Compound	Space group	Case	Theory	Remark	Result
gas-phase dissociative ionization e⁻ + AlCl(NHtBu) → Al(NHtBu) + Cl⁺ + 2 e⁻	-	-	r²SCAN-D4//ωB97X-D3(BJ)	not checked against measurements	0 K thermochemical limit for the reaction 16.69 eV
Pca2_1 HfO₂ (101) slab in vacuum (8 cation layers)	-	polar axis: c, adsorbed HCl: 1 per face, cell area: 36 Å²	r²SCAN+rVV10	not checked against measurements; it may have no barrier to the lower form; only metastable	ECoN in cation layer 1 (numbered from the positive face of the polarization) 5.9; ECoN in cation layer 2 (numbered from the positive face of the polarization) 6.5; ECoN in cation layer 3 (numbered from the positive face of the polarization) 6.7; ECoN in cation layer 4 (numbered from the positive face of the polarization) 6.5; ECoN in cation layer 5 (numbered from the positive face of the polarization) 6.4; ECoN in cation layer 6 (numbered from the positive face of the polarization) 6.5
amorphous InGaZnO4 of low density (5.53 g/cm³)	-	Zn atom (bonded to 5 O; 3.80 Å from the defect) at an O vacancy holding one H (charge +1; as H on metal; the missing O was bonded to 1 Ga and 3 Zn; nearest metals Ga at 1.9 Å, Zn at 2.1 Å, Zn at 2.7 Å, Zn at 3.3 Å and Zn at 3.4 Å)	HSE06 on r²SCAN geometries	such values missed their lab check; a learned potential made the glass	electric quadrupole interaction constant C_Q(⁶⁷Zn) -28.4 MHz
wurtzite GaN alloyed with Sc at 8.33% of the cation sites	-	(0001) film, +3% biaxial strain, one Ga₄₄Sc₄N₄₈ SQS	r²SCAN+rVV10	not checked against measurements	ε⊥(0) relative to c at fixed strain 10.80; static relative permittivity εr along c at constant strain 11.86
SiO₂ layer on the 4H-SiC(11̄00) surface	-	C dangling bond (backed by three Si) (charge 0; spin moment 1 μB; 0.4 Å into the 4H-SiC from the interface; nearest its centre are C at 0.0 Å, Si at 1.8 Å and Si at 1.8 Å) in a stack	PBEsol on HSE06 geometries	atoms' shifts narrowly missed their lab check; one small model of the interface	initial-state C 1s BE shift due to the defect for the atom with the lower of 2 distinct values 3.0 Å from its center -0.01 eV; defect-induced chemical shift of the carbon 1s binding energy (initial state, one atom, higher-valued of 2 environments at 3.0 Å from the defect centre) 0.05 eV; mean initial-state C 1s core-level shift (CLS) in binding energy due to the defect for 2 atoms at 3.1 Å from its centre 0.01 eV; mean initial-state C 1s core-level shift (CLS) in binding energy due to the defect for 2 atoms at 3.2 Å from its centre 0.01 eV; mean initial-state Si 2p core-level shift (CLS) in binding energy due to the defect for 3 atoms at 3.4 Å from its centre 0.01 eV; defect-induced Si 2p core-level binding-energy shift without final-state effects, for an individual atom 3.6 Å from the defect centre 0.01 eV
the gas-phase dissociative ionization e⁻ + n-C6H14 → CH3CH2CH2CH2CH2 + CH3⁺ + 2 e⁻	-	parent molecule: hexane	PBE0-D3(BJ)//ωB97X-D3(BJ)	-	0 K thermochemical limit for the reaction 13.68 eV
amorphous In-Ga-Zn-O (In:Ga:Zn = 2:3:1)	-	O atom (bonded to 1 In and 2 Ga at 1.84 to 2.22 Å), defect-free, melt-quenched sample 2	HSE06 on r²SCAN geometries	such values missed their lab check; a learned potential made the glass	¹⁷O quadrupole coupling constant (C_Q) 5.83 MHz
amorphous Ga-Zn oxide (Ga:Zn = 1:1)	-	O atom (neighbours Ga at 1.83 Å (which has 4 O), Ga at 1.91 Å (3 O), Zn at 1.95 Å (4 O); 2.62 Å from the defect) at interstitial H (charge -1; as H on metal; nearest metals Ga at 1.6 Å, Zn at 2.4 Å, Ga at 3.0 Å, Ga at 3.2 Å and Zn at 3.3 Å)	r2SCAN	such values missed their lab check; a learned potential made the glass; usually not the lowest form at this charge	¹⁷O quadrupole coupling constant (C_Q) -4.47 MHz; η (EFG) 0.86
one He atom on free-standing monolayer h-BN with a four-atom hole (one N and its three neighbours) whose 6 rim atoms each carry one H	-	-	transition-state theory on RPBE-D3(0) on r²SCAN+rVV10 geometries	not checked against measurements; rough, by a factor of ten or more; no tunnelling	per-pore rate of crossing the membrane barrier as log₁₀(r/s⁻¹), from the free gas at 25 °C and 1 bar 2.7; per-pore rate of crossing the membrane barrier as log₁₀(r/s⁻¹), from the free gas at 400 °C and 1 bar 5.2
the reactant complex of the gas-phase ligand exchange InCl3 + AlH(CH3)2 → InHCl2 + Al(CH3)2Cl	-	singlet	r²SCAN-D4//ωB97X-D3(BJ)	not checked against measurements	enthalpy relative to the separated reactants at 298 K -108.0 kJ mol⁻¹
MoP	P6̄m2	freestanding 1.11 nm thick membrane with (0001) surface orientation, made, 7-atomic-layer slab, Mo termination on both surfaces, ordered F overlayer adsorbed on the upper one at a coverage of 5.5 atoms/nm², 300 K, current ∥ [112̄0]	PBEsol + non-self-consistent spin-orbit coupling on rescaled r²SCAN geometries	not checked against measurements; functionals differ widely on its moments	width-normalized ballistic conductance 8.15 G₀/nm; area-specific ballistic conductance G_bal/A 0.571 ×10¹⁵ S/m²; ballistic conductance per area normalized to the bulk value 0.910; fraction of bulk conductivity at the same constant scattering time 0.369; fraction of the adsorbate-free film's ballistic conductance along the same lattice direction 0.848
diamond cubic Si	Fd3̄m	H–B complex (Hᵢ–B_Si), charge 0, C3v symmetry, local vibrational mode: the highest of 3, an asymmetric B-H-Si stretch	r2SCAN	rough, as the stretch pulls hard on its neighbours	H→D isotope shift of the defect's harmonic vibrational frequency -571.3 cm^-1; harmonic frequency ratio r = ω(H)/ω(D) for deuterium substitution of the defect's hydrogen 1.401
a shorted capacitor of polar (Pca21) Hf0.5Zr0.5O2 (001) between Mo(110) electrodes	-	8 cation planes thick, ordered alloy, bcc Mo strained to fit the film, abrupt single-domain model, polarization counted from cubic fluorite, with Nb in place of all the outermost cations and 1/2 O added for each outermost cation at its top interface, at the top electrode	RPBE on r²SCAN+rVV10 geometries	the same calculation in r2SCAN+rVV10 missed its lab check; includes any change in the interface's bonding	ΔφBn on switching P from pointing toward the electrode to pointing away from it 0.41 eV
an interstitial N2 molecule in amorphous In-Ga oxide (In:Ga = 1:2)	-	at a site beside a void where it rests at charge 0 as an N2 molecule, with N bonded to no metal, and N bonded to no metal, Fermi level at the conduction band minimum, against N2 gas	r2SCAN	a learned potential made the glass; not checked against measurements; without dispersion; one site in one model	formation energy in charge state 0 2.01 eV
adsorbed H atoms on the Ni-terminated δ-Ni₂Si(100) facet (b < a < c setting)	-	surface cell area 1.05 nm²	optB88-vdW//rev-vdW-DF2	not checked against measurements; at best metastable in rev-vdW-DF2	E_f per adsorbate at 15.3 nm⁻² (average, referenced to H₂(g)) -0.06 eV
bare Mo(110) surface	-	MoO2Cl2 adsorbed on a full inhibitor layer of HCOOH (bound by HCOOH → CHO2* + ½ H2; 7.2 per nm²), less one molecule per cell,, 1.54 nm² supercell	rev-vdW-DF2//r²SCAN+rVV10	not checked against measurements	molecular adsorption energy (negative if bound) -1.71 eV